aqueous [Ta(C6H4O2)2(OH)2]⁻ (distorted octahedral, singlet, ligand bound by 4 phenolic O; ligand, in any protonation state: catecholate) was studied in B3LYP-D4/C-PCM with no outer waters, where its shortest bond length from Ta to the ligand's phenolic O equals 2.040 Å, its longest bond length from Ta to the ligand's phenolic O equals 2.046 Å and its Ta–O distance to the hydroxido ligand equals 1.948 angstrom.